Calculated properties

Calculations on CdTe (F-43m) at a substitutional Li doping level of 9.0×10²⁰ cm⁻³ (Cd-site dopant fraction x = 6.25%) (periodic array of neutral dopants, at the undoped r2SCAN+rVV10 lattice) with r2SCAN (remark: not checked against measurements) yield a change in the hole Fermi energy due to spin-orbit coupling (measured down from the valence band edge, rigid-band undoped host, same hole count) of 0.146 eV.
With ωB97M-V/SMD//B3LYP-D4, we obtain for the sixth transition state in the aqueous cleavage of the Si-Si bond of SiF3-SiH3 (a cluster model of silicon) by NH2O⁻ (3 further explicit waters, etchant at 1 mol/L, associative path; at this point: H transfer) an IAO charge on the central Si atom of 2.00 e and a leaving-silicon IAO charge of -0.08 e.
With r2SCAN+rVV10 on rev-vdW-DF2 geometries, we obtain for an ordered monolayer of the carboxylic acid C13H10O2 (R-COOH → RCOO* + H*, R = biphenyl-4-yl, H* on a surface anion) on bare (101̄0) surface of AlN (2.59 molecules per nm², 2 per cell) (remark: this kind of calculation missed its lab check; such changes were mostly too negative) a work function change upon coating (vacuum level shift, no band bending) of -1.48 eV.
With r2SCAN, we obtain for interstitial Ni in amorphous Ta₃N₅ (charge 0, mean over cells' lowest sites) (remark: a learned potential made the glass; charge or spin leaves the guest in some cells; an electronic state is unsure) a q_Bader(Ni) of 0.57 e and a M_tot of 0.0 μ_B.
With transition-state theory on HSE06-D3(BJ)//r2SCAN+rVV10, we obtain for the etch step (*N)(*O)2SiF + HF(g) + HF(g) → (*N)(*O)SiF2 + *OH + HF(g) (HF breaking the Si-O back bond, with a second HF as the proton's relay) on a-Si₂N₂O with coverages of 1.7 nm⁻² for NH₂, 3.4 nm⁻² for OH and 3.4 nm⁻² for NH (at the Si that starts bonded to F at 1.59, O at 1.62, O at 1.62 and N at 1.70 Å, whose 1.62 Å bond breaks, 1.18 nm² cell) (remark: r2SCAN+rVV10 missed its lab check on barriers; its edge-sharing tetrahedra may be unusually reactive; one patch of a glass that a learned potential made; one site of one small amorphous model; the surface is metastable, as it has a lower form) a log10 k (k in s⁻¹, reaction from the adsorbed state, 25 °C) of -9.3, a log10 k (k in s⁻¹, reaction from the adsorbed state, 250 °C) of -0.2 and a log10 k (k in s⁻¹, reaction from the adsorbed state, 600 °C) of 4.7.
With r2SCAN + T-matrix and Boltzmann transport, we obtain for the Alᵢ defect in wurtzite GaN (charge +1, no free-carrier scattering, 1e20 defects/cm³, 300 K, relaxation-time approximation) (remark: this method missed its lab check on dopants that give free carriers; the defect's scattering is probably a little low) a vibrational frequency below which modes carry 50% of the phonon heat flux of 2.5 THz and a phonon mean free path (MFP) at which cumulative κ reaches 50% of the total of 370 nm.
With r2SCAN-D4/SMD//B3LYP-D4, we obtain for the aqueous cleavage of the Si-O bond of Si(OH)2F-OSi(OH)3 (a cluster model of SiO2) by H3PO4 (no further explicit waters, etchant at 1 mol/L, associative path) (remark: this method missed its lab check; the change with temperature is unreliable) a per-bond log10 TST rate (rate in s⁻¹) for 1 M etchant at T = 80 °C of 3.4 and a per-bond log10 TST rate (rate in s⁻¹) for 1 M etchant at T = 160 °C of 3.3.
Calculations on a substitutional vanadium impurity at the W site in WO₃ in No. 14 with r2SCAN (remark: this charge state isn't settled) yield a local magnetic moment on the V atom in charge state +2, within its PAW sphere of -0.04 μ_B.
With HSE06, we obtain for the N_O–W_Hf center in HfZrO₄ in No. 7 (polar orthorhombic phase, Hf and Zr in alternate (001) planes, charge -1, spin 1, on the O site with 2 Hf and 2 Zr at a mean 2.19 Å, about C1 symmetry, nucleus: Zr with 6 O at 2.11 to 2.33 Å and 1 N at 2.18 Å, 3.35 Å from the atom with the most spin) (remark: hardly checked against measurements for such a metal; the isotropic part is numerically unsure by about 3 MHz; the isotropic part lacks core polarization) a smallest-magnitude principal value of the ⁹¹Zr hyperfine tensor of -7.79 MHz, an intermediate-magnitude principal value of the ⁹¹Zr hyperfine tensor of -8.50 MHz and a largest-magnitude principal value of the ⁹¹Zr hyperfine tensor of -10.2 MHz.
With r2SCAN, we obtain for the La_Zr–Fᵢ center in baddeleyite (ZrO₂) (charge -2, atom: Zr with 7 O at 2.01 to 2.32 Å and 1 F at 2.25 Å, 2.3 Å from the defect) a ground-state Bader charge of Zr of 2.65 e and a Zr Bader charge variation ΔQ with respect to the perfect lattice of -0.01 e.
With ωB97M-V/SMD//B3LYP-D4, we obtain for the first transition state in the aqueous cleavage of the Si-N bond of Si(CH3)3-NHSiH3 (a cluster model of SiCN) by two HF (3 further explicit waters, etchant at 1 mol/L, its parts already together, associative path; at this point: Si-F forms and H transfer) a Wiberg bond order (WBO) of the silicon–nitrogen bond to the leaving group of 0.48, an IAO charge on the central Si atom of 1.49 e, a leaving-nitrogen IAO charge of -0.94 e and a Wiberg index of the developing Si···F bond of 0.18.
Calculations on the reaction CH3* + H* → CH4(g) (recombinative desorption) at two neighbouring top atoms (N-CH3 and N-H) on H-terminated InN(0001̄) apart from the reaction site (H on three top atoms in four, 1.30 nm² cell) with rev-vdW-DF2//r2SCAN+rVV10 (remark: not checked against measurements) yield a reaction energy including product desorption of 3.65 eV.
Calculations on a surface Ga atom (bonded to 3 O, and to N of the adsorbate; 0.2 Å below the adsorbate-free surface's top heavy atom; one of 3 alike) beside intact adsorbed Hf(NMe2)4 on beta-Ga₂O₃ (010) (clean surface) (coverage 0.73 per nm²) with r2SCAN+rVV10 (remark: the surface is metastable, as it has a lower form; partly dissociated, with a bond stretched by over 18%; a bond of the surface opens) yield a minimum bond distance r_min(Ga–O) of 1.79 Å, a d_max(Ga–O) of 1.94 Å and a d(Ga–N_ads) of 1.96 Å.
With PBEsol on r2SCAN+rVV10 geometries, we obtain for a shorted capacitor of wurtzite Al0.67Sc0.33N (0001) between Ti-ended TiN(111) electrodes (8 cation planes thick, ordered alloy with zigzag chains of the rarer cation, rock-salt TiN strained to fit the film, abrupt single-domain model, with W in place of the metal of the electrode's first plane at its top interface, at the bottom electrode) (remark: the same calculation in r2SCAN+rVV10 missed its lab check; the electrode is strained by up to 5.6%; an electrode reconstructed; includes any change in the interface's bonding) a change in the interfacial barrier EC − EF on ferroelectric switching (P away from minus toward the electrode) of -0.91 eV.
With binary-encounter-Bethe (BEB) theory on Hartree-Fock orbitals with an ωB97M-V threshold, we obtain for gaseous Cr(C2H4)(CO)5 (name: pentacarbonyl(ethylene)chromium) (remark: not checked against measurements; its ionization threshold is unsure) a total electron-impact ionization cross section at 50 eV of 18.0 Å², a total electron-impact ionization cross section at 70 eV of 20.3 Å², a total electron-impact ionization cross section at 100 eV of 20.9 Å², a total electron-impact ionization cross section at 200 eV of 18.0 Å², a total electron-impact ionization cross section at 500 eV of 11.3 Å² and a total electron-impact ionization cross section at 1000 eV of 7.06 Å².
Calculations on the reaction Si-Si + HBr → Si-Br + H-Si of one molecule with one Si-Si bond in amorphous H₁₂Si₁₀₈ (a-Si:H, 10 at.% H) (at one 2.33 Å bond picked for a low transition state, with the attacked Si bonded to 4 Si, and the leaving Si to 4 Si at angles of 89°, 111° and 134° to the bond) with transition-state theory on r2SCAN+rVV10 (remark: not checked against measurements; a learned potential made the glass; other bonds change too; some cells of the glass have a lower form; the attacked bond doesn't fully break; no tunnelling or back reaction) yield a log10 per-bond rate (s⁻¹, equilibrated with 1 bar of gas, 400 °C) of 6.9 and a log10 per-bond rate (s⁻¹, equilibrated with 1 bar of gas, 900 °C) of 6.7.
Calculations on the reaction In-O + NH3 → In-NH2 + H-O of one molecule with one In-O bond in In₂O₃ (amorphous) (at one 2.15 Å bond picked for a low product, with the attacked In bonded to 6 O, and the leaving O to 4 In at angles of 95°, 103° and 124° to the bond) with r2SCAN+rVV10 (remark: a learned potential made the glass) yield a zero-point correction ΔE_ZPE for the intact molecule adjacent to the bond before reaction (vs. isolated molecule and pristine glass) of 0.13 eV.
Calculations on Ti migration by the vacancy mechanism in IrAl in Pm-3m (on Ir's site, paired with a vacancy of Ir) with PBEsol on r2SCAN geometries (remark: not checked against measurements) yield a solute–vacancy binding energy (positive = attractive) of 0.02 eV.
Calculations on the In_Ge–v_Ge center in diamond-cubic Ge in No. 227 (in its lowest form at each charge) with HSE06 yield a ΔEf (q = 0) at a hydrostatic volume change ΔV/V0 = -1.5% of -118 meV, a ΔEf (q = 0) at a hydrostatic volume change ΔV/V0 = +1.5% of 103 meV, a change in defect formation energy at -2% biaxial strain in the (001) plane, most favorable orientation, charge state 0 of -317 meV, a change in defect formation energy at +2% biaxial strain in the (001) plane, most favorable orientation, charge state 0 of 93 meV, an E_form(ε = -1%) − E_form(ε = 0), uniaxial σ ∥ [110], q = 0, lowest-energy orientation of -110 meV and an E_form(ε = +1%) − E_form(ε = 0), uniaxial σ ∥ [110], q = 0, lowest-energy orientation of -32 meV.
Calculations on SiCl4 adsorbed on Ru/Si-terminated CsCl-type RuSi(110) precovered with 6.2 CO per nm² (0.97 nm² cell) with r2SCAN+rVV10//rev-vdW-DF2 (remark: the same calculation in rev-vdW-DF2 missed its lab check on clean surfaces) yield an adsorption energy ΔE_ads (exothermic negative) of -0.62 eV and a weakening of adsorption relative to the clean surface (positive if weaker) of -0.10 eV.
Calculations on the reaction Si-C + H2S → Si-SH + H-C of one molecule with one Si-C bond in a-SiOCN (11 at.% H, Si₄₀O₄₀N₁₈C₁₀H₁₄ supercell) (mean over 3 typical bonds) with r2SCAN+rVV10 (remark: barely checked against measurements; the glass is a bond-switching model; probably about 0.2 eV too low, to judge by coupled cluster on molecules; many such bonds gave no path) yield an energy of the transition state with respect to the separated reactants (free molecule and glass) of 2.46 eV and an activation energy Ea from the lowest-energy pre-reaction state at the bond of 2.67 eV.
Calculations on N on O's site next to a vacancy of Mg in MgO in Fm-3m (charge -1, spin 1, about C2v symmetry, nucleus: O with 6 Mg at 2.09 to 2.15 Å, 2.97 Å from the atom with the most spin, mean of 4 alike) with DD-PBE0 on HSE06 geometries yield an isotropic ¹⁷O HFCC of -2.69 MHz, an axial component of the ¹⁷O hyperfine tensor, (A∥ − A_iso)/2 of -2.33 MHz, a ¹⁷O CQ of 0.47 MHz and a site spin magnetisation (Voronoi-cell integration) of 0.022 electrons.
With HSE06, we obtain for an O vacancy with added H near the interface of HfO2/SiO2 on Si(001) (0.1 Å into the amorphous SiO2 from interface 1, the upper (001) face of Si against SiO2) (remark: one site in one model; a metastable level; this method missed its lab check) a +1/0 trap level above the silicon valence band edge of 0.90 eV and a 0/-1 trap level above the silicon valence band edge of 0.76 eV.
With r2SCAN+rVV10, we obtain for the ligand transfer F* + Al(CH3)3 → CH3* + AlF(CH3)2, which hands CH3 to a top Hf atom (originally bonded to 5 F and 3 O; already with 1 CH3 in place of as many F) on HfO₂(1̄11) (monoclinic, fluorinated surface, 18.3 F/nm²) (1.31 nm² cell) (remark: this method missed its lab check on barriers; a higher saddle may lie on the way; a surface atom is also pulled from its site; the product has a lower form; the starting surface has a lower form; the surface is metastable, as it has a lower form) a highest overall barrier between any state and a later state, with the desorption step counted of 2.61 eV.